Computed values

Formula & Symmetry & System & Functional & Result \\
\hline
Ca$_2$CoCuO$_4$ (calcium cobalt copper oxide) & Immm & Immm-ordered, unlike-pair fraction 50% & r2SCAN+rVV10 & magnetization M 0.38 μB/atom \\
As2S2Te & I4/mmm & - & PBEsol & atomic volume 20.9 Å^3/atom \\